DFT results

| Crystal | Space group | Method | ε′(633 nm) | Imaginary dielectric function ε2(633 nm) |
|---|---|---|---|---|
| Ba2IrInN | P4/mmm | r²SCAN+rVV10 | -7.8 | 7.0 |
| gadolinium nitride (GdN) | Fm3̄m | r²SCAN | 7.1 | 5.5 |
| Ba2AgAu4Sn3 | P-4m2 | r²SCAN | -0.66 | 21 |
| ordered HfGa₀.₅Al₀.₅ | P2₁/m | r²SCAN | 3.8 | 15 |
| InHf₂N | R3m | r²SCAN | 3.9 | 18 |
| Sr2Rh3PtBi4 | P-4m2 | r²SCAN+rVV10 | -2.5 | 11 |
| Th3P4-type Nd₃Se₄ | - | r²SCAN+rVV10 | 5.3 | 2.8 |
| Ga₆Y₂La | P6/mmm | r²SCAN | 0.51 | 21 |